Calculations on MoCl5 adsorbed on a full inhibitor layer of butanethiol (bound by BuSH → C4H9S* + H*; 0.7 per nm²) on dried amorphous SiO2, with strained, exposed Si and 1.4 free OH per nm² (1.45 nm² cell) with transition-state theory on r2SCAN+rVV10 (remark: not checked against measurements; one patch of a glass that a learned potential made; the slab has a lower form; with estimated vibrations) yield an Arrhenius E_des for intact molecular desorption at 400 °C of 0.87 eV, a log10 of the pre-exponential factor for molecular desorption in s⁻¹ at 400 °C of 18.5, a base-10 logarithm of the rate constant for desorption of the intact molecule in s⁻¹ at 250 °C of 10.0, a base-10 logarithm of the rate constant for desorption of the intact molecule in s⁻¹ at 400 °C of 11.9 and a base-10 logarithm of the rate constant for desorption of the intact molecule in s⁻¹ at 550 °C of 13.1.
With transition-state theory on ωB97M-V//r2SCAN+rVV10, we obtain for tricarbonyl(cycloheptatriene)molybdenum adsorbed on a full inhibitor layer of acetic acid (bound by AcOH + NH2* → C2H3O2* + NH3; 4.3 per nm²) on a-Si3N4 surface bearing 4.3 NH2 groups and 4.3 NH groups per nm² (1.16 nm² supercell) (remark: not checked against measurements; one patch of a glass that a learned potential made; the slab has a lower form; with estimated vibrations) an Arrhenius E_des for intact molecular desorption at 250 °C of 0.85 eV, a base-10 logarithm of the rate constant for desorption of the intact molecule in s⁻¹ at 150 °C of 7.8, a base-10 logarithm of the rate constant for desorption of the intact molecule in s⁻¹ at 250 °C of 9.8 and a base-10 logarithm of the rate constant for desorption of the intact molecule in s⁻¹ at 350 °C of 11.1.
With transition-state theory on optB88-vdW//r2SCAN+rVV10, we obtain for bis(ethylcyclopentadienyl)ruthenium adsorbed on a full inhibitor layer of methanethiol (bound by MeSH → CH3S* + ½ H2; 6.3 per nm²) on clean Ru(0001) surface (1.57 nm² supercell) (remark: not checked against measurements; with estimated vibrations) an Arrhenius E_des for intact molecular desorption at 250 °C of 0.57 eV, a base-10 logarithm of the rate constant for desorption of the intact molecule in s⁻¹ at 150 °C of 11.4 and a base-10 logarithm of the rate constant for desorption of the intact molecule in s⁻¹ at 250 °C of 12.8.
Calculations on WOCl4 adsorbed on a full inhibitor layer of butanethiol (bound by BuSH → C4H9* + S* + ½ H2; 2.7 per nm²), less one molecule per cell, on clean W(110) surface (1.48 nm² supercell) with transition-state theory on r2SCAN+rVV10 (remark: not checked against measurements; with estimated vibrations) yield an Arrhenius E_des for intact molecular desorption at 400 °C of 3.83 eV, a log10 of the pre-exponential factor for molecular desorption in s⁻¹ at 400 °C of 17.7, a base-10 logarithm of the rate constant for desorption of the intact molecule in s⁻¹ at 250 °C of -19.2, a base-10 logarithm of the rate constant for desorption of the intact molecule in s⁻¹ at 400 °C of -11.0 and a base-10 logarithm of the rate constant for desorption of the intact molecule in s⁻¹ at 550 °C of -5.8.